First-principles data

cubic boron monoarsenide, F_As, charge-neutral defect, F displaced from the lattice site after relaxation / r2SCAN / d(F–B) for the nearest B atom among the neighbours of F and of its original site 1.41 Å / F–B bond-stretching force constant (closest B atom among the neighbours of F and of its original site) 19.1 eV/Å² / length of each of the 2nd through 4th shortest F–B contacts, counting neighbors of F and of its unrelaxed position 2.63 Å / F–B bond-stretching force constant (2nd to 4th closest B atoms among the neighbours of F and of its original site) 0.5 eV/Å²